compound; symmetry; functional; density of states within about 0.4 eV of the Fermi energy [states/eV per atom]
Bi3Te4; C2/m; r2SCAN+rVV10; 0.424